OFR2 gives HfTa2N (space group No. 129) a V/N of 14.9 Å³ per atom.